compound & symmetry & system & theory & remark & result \\
\hline
Nb2SbO7F & Cmmm & - & PBEsol & - & E_form -2.41 eV atom⁻¹ \\
InGaAl3Sb5 & Cm & - & r2SCAN & - & E_form -0.24 eV atom⁻¹ \\
calcium palladium gallium germanide (Ca3PdGa3Ge2) & P31m & - & PBEsol & - & density of states N(E) averaged over approximately E_F ± 0.4 eV 0.328 states/eV per atom \\
CsKNa2Te2 & P-3m1 & (11-20) surface, 10.7 Å film & HSE06 & - & calculated band gap 2.46 eV \\
Sc-Ru-Ni compound Sc2RuNi & Fm-3m & (110)-oriented surface, 6.7 Å film & PBEsol & - & surface energy per unit area 1.90 J m⁻² \\
Ba-Mg-Au-Al compound Ba2MgAu6Al & - & (11-20)-oriented film, about 10 Å thick (on the ordered crystal's own axes), with Pt for the outermost Au & GAM & - & E_vac − E_F 3.51 eV \\
Y2Ni3 & Cmce & (110) surface, 4.4 Å film & PBEsol & - & density of states N(E) averaged over approximately E_F ± 0.2 eV 0.779 states/eV per atom \\
SiGe & Imm2 & neutral V_{Si} defect (site 5 of 5), 32-atom cell, Ge-rich & r2SCAN & - & formation enthalpy 3.20 eV \\
Ta2Sn & I4/mmm & Pb substituting for Ta, 1 in 18 & HSE06 & doubtful: it includes the strain energy of another functional's geometry & ΔE_sub 2.80 eV \\
Mg-Pt compound Mg5Pt3 & I4/mcm & (101)-oriented surface, 11.7 Å film & HSE12s & - & E_vac − E_F 3.64 eV \\
Sc4SiSe3 & I4/mmm & neutral Si-on-Se antisite (site 2 of 2), 32-atom cell, from the pure elements & SevenNet-0 (machine-learned potential) & - & formation enthalpy 1.62 eV \\
Mn-Pt-Ni compound MnPt2Ni9 & - & (0001)-oriented film, about 12 Å thick ({111} on the underlying cubic axes), with Fe for the outermost Ni & HISS & doubtful & E_vac − E_F 4.94 eV \\